DFT results

[HSE] InBi in No. 129, P(In) center, substitution level 1/16: substitution energy E_sub = 0.96 eV